First-principles data

Formula & Case & Theory & Shortest H–Ni bond length between adsorbate and surface [Å] & Shortest H–Si bond length between adsorbate and surface [Å] \\
\hline
atomic H adsorbed on Ni-terminated δ-Ni2Si(100) (axes b < a < c) precovered with 7.6 H per nm² & 1.05 nm² cell & rev-vdW-DF2 & 1.58 & 1.70 \\